Task: estimate the r²SCAN+U result for KSrCrF6 (space group P-31c).
Answer: ⟨V_Bader⟩(K) 20.2 Å³, ⟨V_Bader⟩(Sr) 18.3 Å³, ⟨V_Bader⟩(Cr) 7.5 Å³ and ⟨V_Bader⟩(F) 17.3 Å³

Task: estimate the DFT (r2SCAN) result for CsAsIF3 (space group C2/m).
Answer: ⟨V_Bader⟩(Cs) 39.3 Å³, ⟨V_Bader⟩(As) 16.3 Å³, ⟨V_Bader⟩(I) 53.9 Å³ and ⟨V_Bader⟩(F) 16.1 Å³